Calculated properties

formula	symmetry	case	method	remark	result
Rh(hfac)(CO)₂* → Rh(CF₃C(O)CC(CF₃)O)(CO)₂* + H* step on a rhodium(211) surface precovered with 5.6 aluminum atoms per nm²	-	1.78 nm² cell, hfac: hexafluoroacetylacetonate	harmonic transition-state theory on RPBE//rev-vdW-DF2	it may split as it lands; the barrier may be too low, as DFT didn't follow the whole path; may be too fast, as any rise to the separated fragments isn't counted	log10 of the forward rate constant in s⁻¹ (200 °C) -11.0; log10 of the forward rate constant in s⁻¹ (300 °C) -6.7; log10 of the forward rate constant in s⁻¹ (400 °C) -3.6
a-InGaO (In:Ga = 1:1)	-	Ga atom (bonded to 4 O; 3.72 Å from the defect) at an O vacancy (charge 0; the missing O was bonded to 3 Ga; nearest metals Ga at 1.5 Å, Ga at 1.6 Å, Ga at 2.4 Å, In at 3.4 Å and Ga at 3.4 Å)	LAK on r2SCAN geometries	such values missed their lab check; a learned potential made the glass	quadrupole coupling C_Q of ⁷¹Ga 16.7 MHz
interstitial H near the interface of Si3N4 on GaN(1-100)	-	0.8 Å into the amorphous Si3N4 from interface 2, bonded to 1 N at charge +1, bonded to 1 Ga + 1 Si at charge -1	HSE06	one site in one model; shallow levels aren't counted	stable charge across the gap of GaN 1 e
trigonal Al₃Ni₂	P-3m1	Co-on-Al substitution (CoAl), lowest-energy inequivalent site, rich limits bounded by the elemental phases or spontaneous vacancy formation, competing compounds not considered	PBEsol on r2SCAN geometries	not checked against measurements	solution energy (Ni-rich, Co from bulk Co) 1.14 eV; solution energy (Al-rich, Co from bulk Co) 2.17 eV
α-cristobalite SiO2(101) with 4.9 single silanols per nm²	-	band of the O-H stretch of hydrogen-bonded OH bonded to Si (the higher in wavenumber of 2 such; one mode per cell) at the reacting site after the step O-H* + SiMe3(OEt) → O-SiMe2(OEt)* + CH4, 1.6 nm² cell	r2SCAN+rVV10	the product may have lower forms	mean length of the stretching bonds 0.973 Å; Cartesian force constant between the bond's two atoms (along the bond) 43.9 eV/Å²; hydrogen-bond length from H to O 1.91 Å
Ni3Si	Pm-3m	Zr migration by the vacancy mechanism, on Ni's site, paired with a vacancy of Ni	r2SCAN	not checked against measurements	solute-vacancy binding energy (positive if they attract) 0.75 eV
interstitial Rh in amorphous Zr₂Al₂O₇	-	+1 charge state, average over supercells	DD-PBE0 on r2SCAN geometries	not checked against measurements; a learned potential made the glass; an electronic state is unsure; a lower path may be missing	barrier to migrate 10 Å from its lowest site 2.83 eV
diamond(100)-(2×1), with one H on each dimer atom, after replacing 11.9 H per nm² by Br	-	1.01 nm² cell	r2SCAN+rVV10	a rebuilt layer, which a real surface needn't reach	mean Bader charge (added Br bonded to 1 C) -0.03 e; mean Br-C bond length (added Br bonded to 1 C) 1.933 Å
the gas-phase dissociation RhCp(vtms)(CO) → RhCp(vtms) + CO	-	vtms: vinyltrimethylsilane	B2GP-PLYP-D3(BJ)//ωB97X-D3(BJ)	not checked against measurements	bond dissociation energy at 0 K 1.92 eV
initially bare W(110), after adding 14.2 F per nm²	-	one impact of a neutral 25 eV Ar atom, incident along the normal, on a line that passes 1.68 Å from F 1.6 Å above the top and 1.37 Å from F 1.3 Å above the top, slab at 0 K, depths below the host's highest atom, negative above it	r2SCAN molecular dynamics	one trajectory, not a mean	kinetic energy of the projectile (at 44.2 fs) 0.97 eV; kinetic energy of the projectile (at 63.5 fs) 3.17 eV; kinetic energy of the projectile (at 77.5 fs) 4.58 eV; kinetic energy of the projectile (at 90.9 fs) 5.16 eV; kinetic energy of the projectile (at 103.8 fs) 5.32 eV; kinetic energy of the projectile (at 116.7 fs) 5.30 eV
amorphous In-Zn oxide (In:Zn = 5:1)	-	O atom (bonded to 4 In; 3.96 Å from the defect) at two interstitial H from a split H2 (charge 0; as one H on metal and a hydroxyl; the metals nearest to either H are In at 1.8 Å, Zn at 2.3 Å, In at 2.6 Å, In at 2.8 Å and In at 3.2 Å)	LAK on r2SCAN geometries	such values missed their lab check; a learned potential made the glass	quadrupole coupling C_Q of ¹⁷O 1.66 MHz
hydroxylated m-HfO₂(-111) with terminal and bridging OH coverages of 2.3 and 2.3 nm⁻²	-	surface Hf atom (bonded to 6 O, and to O of the adsorbate; 1.6 Å below the adsorbate-free surface's top heavy atom) beside the adsorbed product of the step O-H* + Ir(acac)3 → O-Ir(acac)2* + Hacac, surface coverage 0.76 nm⁻²	r2SCAN ΔSCF on r2SCAN+rVV10 geometries	its lab check passed, but had no case like this; its calibration, in a metal, may not carry over; the product may have lower forms; less sure for a transition metal in a compound	core-level Hf 4f7/2 binding energy (from the vacuum level of the adsorbate-free surface, calibrated to one measured line) 21.45 eV